Calculated properties

We ran GGA-PBEsol on a two-dimensional crystal of SbRhS4 and found that its average two-dimensional elastic modulus E2D is 75.12 N/m.